First-principles data

La₂NCl₂F (Ibam) | r2SCANh | energy of formation -3.00 eV per atom
RbPuO₃ (I4/mcm) | DFT (r2SCAN) | energy of formation -2.77 eV per atom
HfI3 (P63/mcm) | r2SCAN+rVV10 | energy of formation -1.00 eV per atom
TlAgZn₂Te₄ (I4̄2m) | r2SCAN+rVV10 | energy of formation -0.31 eV per atom